At the r²SCAN level, amorphous W₇₅Hf₁₁Ni₈Si₆ alloy (at.%) (remark: a learned potential made the glass; some cells are partly ordered) shows a harmonic cV at 100 K of 0.105 J/g·K, a harmonic cV at 150 K of 0.127 J/g·K, a harmonic cV at 200 K of 0.136 J/g·K, a harmonic cV at 250 K of 0.142 J/g·K, a harmonic cV at 300 K of 0.145 J/g·K and a harmonic cV at 400 K of 0.148 J/g·K.

According to r2SCAN+rVV10, a-(Ta₂O₅)₀.₃₅₁(HfO₂)₀.₆₄₉ (remark: a learned potential made the glass) has a harmonic cV at 100 K of 0.121 J/g·K, a harmonic cV at 150 K of 0.178 J/g·K, a harmonic cV at 200 K of 0.222 J/g·K, a harmonic cV at 250 K of 0.255 J/g·K, a harmonic cV at 300 K of 0.281 J/g·K and a harmonic cV at 400 K of 0.314 J/g·K.

According to r2SCAN+rVV10, a-(In₂O₃)₀.₇₈₆(SiO₂)₀.₁₀₇(SnO₂)₀.₁₀₇ (remark: a learned potential made the glass) has a harmonic cV at 500 K of 0.428 J/g·K and a harmonic cV at 600 K of 0.441 J/g·K.

At the r2SCAN+rVV10 level, amorphous Zr62Ta24Hf14 oxide (remark: a learned potential made the glass) shows a harmonic cV at 500 K of 0.435 J/g·K and a harmonic cV at 600 K of 0.450 J/g·K.

At the r²SCAN level, amorphous Zr₅₄Ca₄₆ alloy (at.%) (remark: a learned potential made the glass; the alloy has partly unmixed) shows a harmonic cV at 100 K of 0.282 J/g·K, a harmonic cV at 150 K of 0.325 J/g·K, a harmonic cV at 200 K of 0.343 J/g·K, a harmonic cV at 250 K of 0.352 J/g·K, a harmonic cV at 300 K of 0.356 J/g·K and a harmonic cV at 400 K of 0.362 J/g·K.

According to r2SCAN+rVV10, a-(HfO₂)₀.₈₂₄(Ta₂O₅)₀.₁₇₆ (remark: a learned potential made the glass) has a harmonic cV at 500 K of 0.326 J/g·K and a harmonic cV at 600 K of 0.338 J/g·K.

At the r2SCAN+rVV10 level, a-C₅₁Si₃₁N₁₈ (2.903 g/cm3) (remark: a learned potential made the glass) shows a harmonic cV at 100 K of 0.142 J/g·K, a harmonic cV at 150 K of 0.298 J/g·K, a harmonic cV at 200 K of 0.454 J/g·K, a harmonic cV at 250 K of 0.597 J/g·K, a harmonic cV at 300 K of 0.722 J/g·K and a harmonic cV at 400 K of 0.917 J/g·K.

At the r2SCAN+rVV10 level, amorphous Sn65In29W6 oxide (remark: a learned potential made the glass) shows a harmonic cV at 100 K of 0.156 J/g·K, a harmonic cV at 150 K of 0.230 J/g·K, a harmonic cV at 200 K of 0.288 J/g·K, a harmonic cV at 250 K of 0.331 J/g·K, a harmonic cV at 300 K of 0.363 J/g·K and a harmonic cV at 400 K of 0.404 J/g·K.